Simulation summary

rhombohedral CsWBr6 in R-3m, rhombohedral | DFT (LDA) | minimum optical phonon frequency ω_min at the Γ point (imaginary modes negative): -36.30 cm^-1
trigonal ordered MgSe0.5Te0.5 in P3m1, trigonal, external pressure of 3 GPa | DFT-PBEsol | minimum optical phonon frequency ω_min at the Γ point (imaginary modes negative): 38.61 cm^-1 | κl,avg (300 K): 3.910 W/mK | κL perpendicular to c at 300 K: 4.007 W/mK | lattice thermal conductivity in the c direction at 300 K: 3.717 W/mK | lattice thermal conductivity (κxx + κyy + κzz)/3 at 300 K with one isotope per element: 3.986 W/mK
orthorhombic TiNbRu3Ag in Amm2, orthorhombic | DFT-r2SCAN | minimum optical phonon frequency ω_min at the Γ point (imaginary modes negative): 68.68 cm^-1
rhombohedral ordered Mg0.8Zn0.2Se in R-3m, rhombohedral | DFT-r2SCAN | minimum optical phonon frequency ω_min at the Γ point (imaginary modes negative): 45.84 cm^-1 | ⟨ε∞⟩: 6.485 | n_avg (long-wavelength limit, mean over directions): 2.546
cubic Y2CuAu in Fm-3m, cubic | DFT-PBEsol | minimum optical phonon frequency ω_min at the Γ point (imaginary modes negative): 58.73 cm^-1
monoclinic In3AlSb3As in Cm, monoclinic | DFT-PBEsol | minimum optical phonon frequency ω_min at the Γ point (imaginary modes negative): 42.86 cm^-1
WTi3 in Cmmm | DFT-r2SCAN | minimum optical phonon frequency ω_min at the Γ point (imaginary modes negative): -118.3 cm^-1
rhombohedral Zn2BiS in R-3m, rhombohedral | SevenNet-l3i5 (machine-learned potential) | minimum optical phonon frequency ω_min at the Γ point (imaginary modes negative): -40.73 cm^-1
ScAgCuSi in F-43m | PET-MAD-S 1.6 (machine-learned potential) | minimum optical phonon frequency ω_min at the Γ point (imaginary modes negative): 121.1 cm^-1
tetragonal SrMg2Al2 in I4/mmm, tetragonal, cell parameters taken from SrMg2In2 | PET-MAD-S 1.6 (machine-learned potential) (remark: doubtful: it relaxed to a cell whose proportions differ from the given one's by over 8%) | minimum optical phonon frequency ω_min at the Γ point (imaginary modes negative): -95.23 cm^-1
rhombohedral ordered MnS0.4Te0.6 in R3m, rhombohedral | PET-OMat-S (machine-learned potential) (remark: not the ground state) | minimum optical phonon frequency ω_min at the Γ point (imaginary modes negative): 18.79 cm^-1
monoclinic InGa3P3Sb in Pm, monoclinic, [010]–[100] shear strain: +6.75% | DFT-r2SCAN | minimum optical phonon frequency ω_min at the Γ point (imaginary modes negative): 50.72 cm^-1
cubic LiYPtSi in F-43m, cubic | DFT-PBEsol | minimum optical phonon frequency ω_min at the Γ point (imaginary modes negative): 144.4 cm^-1 | ⟨ε∞⟩: 18.53 | n_avg (long-wavelength limit, mean over directions): 4.304 | birefringence Δn (ne − no): 0.000
Co2NiGe2 in R3m, -0.8% uniaxial strain along [11-20] | DFT-PBEsol | minimum optical phonon frequency ω_min at the Γ point (imaginary modes negative): 132.1 cm^-1
TaNb5As2P4 in Imm2, -2% biaxial strain in the (001) plane | DFT-r2SCAN | minimum optical phonon frequency ω_min at the Γ point (imaginary modes negative): 61.29 cm^-1
triclinic In2AlGaTe6 in P1, triclinic | PET-MAD-S 1.6 (machine-learned potential) | minimum optical phonon frequency ω_min at the Γ point (imaginary modes negative): 34.97 cm^-1
HfAg2Au in I4/mmm | DFT-r2SCAN | minimum optical phonon frequency ω_min at the Γ point (imaginary modes negative): 98.45 cm^-1
trigonal In5AlSb5As in P3m1, trigonal | DFT-PBEsol | minimum optical phonon frequency ω_min at the Γ point (imaginary modes negative): 23.09 cm^-1 | κl,avg (300 K): 8.762 W/mK | κL perpendicular to c at 300 K: 9.640 W/mK | lattice thermal conductivity (κxx + κyy + κzz)/3 at 300 K with one isotope per element: 8.802 W/mK
orthorhombic InGaPSb in Pmm2, orthorhombic | DFT-r2SCAN | minimum optical phonon frequency ω_min at the Γ point (imaginary modes negative): 61.65 cm^-1 | κl,avg (300 K): 19.01 W/mK | lattice thermal conductivity (κxx + κyy + κzz)/3 at 300 K with one isotope per element: 19.30 W/mK
ThCr2Si2-type LaNi2As2 | DFT-r2SCAN | minimum optical phonon frequency ω_min at the Γ point (imaginary modes negative): 14.24 cm^-1
orthorhombic Mg5TiSn2 in C222, orthorhombic | DFT-PBEsol | minimum optical phonon frequency ω_min at the Γ point (imaginary modes negative): 71.52 cm^-1
rhombohedral Sr2Au3Ge in R-3m, rhombohedral, +1.5% biaxial strain parallel to (0001) | DFT-PBEsol | minimum optical phonon frequency ω_min at the Γ point (imaginary modes negative): 42.25 cm^-1
monoclinic K2HOCl in P2_1/m, monoclinic, ε_[001] = +1%, uniaxial | DFT-PBEsol | minimum optical phonon frequency ω_min at the Γ point (imaginary modes negative): 57.05 cm^-1 | ⟨ε∞⟩: 2.426 | n_avg (long-wavelength limit, mean over directions): 1.557
orthorhombic AlSn3Cu2 in Fmm2, orthorhombic, ε_[010] = -1.2%, uniaxial | DFT-PBEsol | minimum optical phonon frequency ω_min at the Γ point (imaginary modes negative): 74.31 cm^-1
orthorhombic CoGe2 in Pnnm, orthorhombic | DFT-HSE06 | minimum optical phonon frequency ω_min at the Γ point (imaginary modes negative): 77.75 cm^-1
tetragonal TiCu3Ga4 in P4/mmm, tetragonal | SevenNet-l3i5 (machine-learned potential) | minimum optical phonon frequency ω_min at the Γ point (imaginary modes negative): -60.71 cm^-1
TaNbN in P4/nmm | DFT-r2SCAN | minimum optical phonon frequency ω_min at the Γ point (imaginary modes negative): 99.55 cm^-1
rhombohedral Al4NAs2P in R3m, rhombohedral | DFT-r2SCAN | minimum optical phonon frequency ω_min at the Γ point (imaginary modes negative): 66.39 cm^-1
rhombohedral Mg2LaBiO6 in R-3, rhombohedral | SevenNet-l3i5 (machine-learned potential) | minimum optical phonon frequency ω_min at the Γ point (imaginary modes negative): 79.64 cm^-1
orthorhombic InAuSb2 in Cmmm, orthorhombic | PET-MAD-S 1.6 (machine-learned potential) | minimum optical phonon frequency ω_min at the Γ point (imaginary modes negative): 46.95 cm^-1
monoclinic La4S2TeSeH4 in C2/m, monoclinic, +1.5% biaxial strain parallel to (010) | DFT-r2SCAN | minimum optical phonon frequency ω_min at the Γ point (imaginary modes negative): 78.71 cm^-1 | ⟨ε∞⟩: 7.242 | n_avg (long-wavelength limit, mean over directions): 2.691
rhombohedral CaSnS3 in R-3c, rhombohedral | DFT-r2SCAN | minimum optical phonon frequency ω_min at the Γ point (imaginary modes negative): -134.4 cm^-1